Cu(Hf) in ordered Hf0.5Zr0.5O2 (space group P-1) (chemically ordered alloy) was studied in r²SCAN with HSE06 band edges (remark: the carriers may be the host's own; a charge may not be stable; this method missed its lab check), where its max. stable charge state q equals 3 e.